Computed values

the reaction SiHF* → SiH* + F* on Si-terminated MnP-type RhSi(011) (axes b < a < c) by optB88-vdW//rev-vdW-DF2 (remark: the same calculation in rev-vdW-DF2 missed its lab check) → activation barrier from the adsorbed reactant 0.46 eV
elementary step CHNH* + * → HCN* + H* on Mo(110) by r2SCAN+rVV10//rev-vdW-DF2 (remark: the same calculation in rev-vdW-DF2 missed its lab check) → activation barrier from the adsorbed reactant 1.13 eV
reaction Hf(N(CH3)2)2(NH3)* → Hf(N(CH3)2)(NH3)* + N(CH3)2* on Hf/N-terminated HfN(100) by rev-vdW-DF2 (remark: this method missed its lab check; the program warned about an electronic state) → activation barrier from the adsorbed reactant 1.40 eV
AlH2(N(CH3)2)* → AlH(N(CH3)2)* + H* on Al/Ir-terminated IrAl(110) by RPBE//rev-vdW-DF2 (remark: a bond is so stretched that an adsorbate may be little more than its pieces) → activation barrier from the adsorbed reactant 0.13 eV
*CNH2 → *CNH + *H on the Co/Si-terminated CoSi(100) facet by r2SCAN+rVV10//rev-vdW-DF2 (remark: the same calculation in rev-vdW-DF2 missed its lab check; the slab's lower magnetic state isn't used) → activation barrier from the adsorbed reactant 0.85 eV
decomposition of adsorbed Si(CH3)2 to adsorbed SiCH3 and adsorbed CH3 on the Ni(111) surface by RPBE//rev-vdW-DF2 → activation barrier from the adsorbed reactant 0.63 eV
*CH3CHCHC(CH3)O → *CH3CCHC(CH3)O + *H on RuAl(100) (Al-terminated) by RPBE//rev-vdW-DF2 → activation barrier from the adsorbed reactant 1.23 eV, energy of the transition state relative to the gas-phase reactant -0.37 eV
*CH3N → *CH2N + *H on the Al/Rh-terminated RhAl(110) facet by RPBE//rev-vdW-DF2 → activation barrier from the adsorbed reactant 1.02 eV
Ta(NH2)I4* → Ta(NH2)I3* + I* on the N-terminated ε-TaN(10-11) surface by rev-vdW-DF2 (remark: this method missed its lab check; the barrier may be far too high, as the path may not begin at the reactant's lowest pose) → activation barrier from the adsorbed reactant 0.66 eV
RhCl(CO)2* → RhCl(CO)* + CO* on Rh(111) precovered with 6.0 O atoms/nm², periodic surface cell of 1.01 square nanometres by rev-vdW-DF2 (remark: this method missed its lab check on clean surfaces' barriers; the barrier may be too high, as the path starts above the reactants' lowest state) → activation barrier from the adsorbed reactant 0.31 eV, energy of the transition state relative to the gas-phase reactant -2.20 eV, energy of the transition state less that on the clean surface, both relative to the gas 1.09 eV
reaction cyclo[C(CH3)CH2CH2CHCH]* → MeCpH* + H* on Si-terminated PtSi(011) (axes b < a < c), MeCpH: 1-methylcyclopentadiene by rev-vdW-DF2 (remark: this method missed its lab check) → activation barrier from the adsorbed reactant 1.00 eV
reaction Ru(tmm)(CO)3* → Ru(tmm)(CO)2* + CO* on Ru(0001) precovered with 5.0 O per nm², 1.59 nm² cell, tmm: trimethylenemethane by optB88-vdW//rev-vdW-DF2 (remark: the same calculation in rev-vdW-DF2 missed its lab check on clean surfaces' barriers) → activation barrier from the adsorbed reactant 0.11 eV, energy of the transition state relative to the gas-phase reactant -2.27 eV
elementary step CH3O* + * → HCHO* + H* on W(110) by RPBE//rev-vdW-DF2 → activation barrier from the adsorbed reactant 0.90 eV
conversion of adsorbed CCHCHCHC to adsorbed CHCHCHC plus an adsorbed C atom on the (131) surface of C54-type TiSi2 (Si/Ti-terminated, a < b < c) by RPBE//rev-vdW-DF2 → activation barrier from the adsorbed reactant 1.89 eV
reaction NH3* → NH2* + H* on Si-terminated ZrSi2(021) (axes c < a < b) by optB88-vdW//rev-vdW-DF2 (remark: the same calculation in rev-vdW-DF2 missed its lab check) → activation barrier from the adsorbed reactant 0.92 eV, energy of the transition state relative to the gas-phase reactant -0.04 eV
dissociation of adsorbed C2H6 into 2 adsorbed CH3 on the Al/Sc-terminated Al3Sc(111) surface by optB88-vdW//rev-vdW-DF2 (remark: the same calculation in rev-vdW-DF2 missed its lab check) → activation barrier from the adsorbed reactant 2.60 eV, energy of the transition state relative to the gas-phase reactant 2.26 eV
splitting of chemisorbed SiHCl into adsorbed SiH and a chlorine adatom on Si-terminated MoSi2(112) with the tetragonal structure by RPBE//rev-vdW-DF2 → activation barrier from the adsorbed reactant 0.28 eV
dissociation of adsorbed SiHCl into adsorbed SiCl and an adsorbed H atom on Ni-terminated δ-Ni2Si(100) (axes b < a < c) by optB88-vdW//rev-vdW-DF2 (remark: the same calculation in rev-vdW-DF2 missed its lab check) → activation barrier from the adsorbed reactant 0.28 eV
C2H2* dissociation to 2 CH* on the Si termination of Mo3Si(110) by optB88-vdW//rev-vdW-DF2 (remark: the same calculation in rev-vdW-DF2 missed its lab check) → activation barrier from the adsorbed reactant 1.02 eV, energy of the transition state relative to the gas-phase reactant -1.18 eV
conversion of adsorbed cyclo[CCHCHCHCH] to adsorbed CHCHCHCHC on NiAl(110) terminated by both Al and Ni by r2SCAN+rVV10//rev-vdW-DF2 (remark: the same calculation in rev-vdW-DF2 missed its lab check) → activation barrier from the adsorbed reactant 1.16 eV
*SiCl2F → *SiClF + *Cl on NbSi2(10-12) (Si-terminated) by rev-vdW-DF2 (remark: this method missed its lab check) → activation barrier from the adsorbed reactant 0.13 eV
elementary step CCN* → CN* + C* on Al3Ti(110) with Al termination by r2SCAN+rVV10//rev-vdW-DF2 (remark: the same calculation in rev-vdW-DF2 missed its lab check; a much lower path may exist) → activation barrier from the adsorbed reactant 2.17 eV
elementary step OCHNCH(O)CO* + * → OCHNCHCO* + O* on Cu(111) by RPBE//rev-vdW-DF2 → activation barrier from the adsorbed reactant 1.11 eV
the reaction IrF6* → IrF5* + F* on Ir(111) precovered with 5.8 NH per nm², 1.03 nm² cell by r2SCAN+rVV10//rev-vdW-DF2 (remark: the same calculation in rev-vdW-DF2 missed its lab check on clean surfaces' barriers; the layer rearranges into a higher form than its reference, and a lower one may exist) → activation barrier from the adsorbed reactant 0.52 eV, energy of the transition state relative to the gas-phase reactant -3.42 eV, energy of the transition state less that on the clean surface, both relative to the gas -0.67 eV